amorphous InGaZnO4 of low density (5.24 g/cm³), O atom (bonded to 2 Ga and 1 Zn; 2.91 Å from the defect) at an O vacancy holding two H (charge 0; as two H on metals; the missing O was bonded to 2 Ga and 2 Zn; nearest metals Ga at 1.8 Å, Zn at 2.1 Å, Ga at 2.7 Å, Zn at 2.7 Å and Zn at 3.6 Å) / HSE06 on r²SCAN geometries (remark: such values missed their lab check; a learned potential made the glass; includes a lasting rearrangement of the glass) / oxygen-17 quadrupolar coupling C_Q 5.66 MHz